D019 GeMn3 | MACE-MPA-0 (machine-learned potential) | lowest optical phonon at the zone centre (negative if imaginary) 80.60 cm⁻¹